Within r2SCAN, orthorhombic Au5Sr2Ge3 in Ibam is found to have a states at the Fermi level of 0.34 per eV per atom. Within r2SCAN, monoclinic SnGa2In2 in C2/m is found to have a states at the Fermi level of 0.37 per eV per atom. Within r2SCAN, monoclinic AuY2Si2 in C2/m is found to have a states at the Fermi level of 0.55 per eV per atom. Within r2SCAN, cubic Ga12FeDy4 in Im-3m is found to have a states at the Fermi level of 0.25 per eV per atom. Within r2SCAN, orthorhombic Pu2UN4 in Pbam is found to have a states at the Fermi level of 0.78 per eV per atom. Within r2SCAN, monoclinic PdIr3La6 in P2_1/m is found to have a states at the Fermi level of 0.63 per eV per atom. Within r2SCAN, Ca2Pd in Pnma is found to have a states at the Fermi level of 0.47 per eV per atom. tetragonal Rh4Ca2GeP3 in P-4m2 was studied in r2SCAN, where its states at the Fermi level equals 0.37 per eV per atom. Within r2SCAN, monoclinic TiPdMnSe4 in Cm is found to have a states at the Fermi level of 0.49 per eV per atom. Within r2SCAN, Mg3Cu2Ga in Fd-3m is found to have a states at the Fermi level of 0.22 per eV per atom. Within r2SCAN, Ti6InSn in Amm2 is found to have a states at the Fermi level of 0.88 per eV per atom. cubic Zn4ScCa in F-43m was studied in r2SCAN, where its states at the Fermi level equals 0.45 per eV per atom.